Computed values

## Sc4PtZn3 in P4/mmm
r²SCAN results
Re(ε) at 633 nm: -1.8
absorptive part ε_2 of the complex permittivity for 633 nm light: 14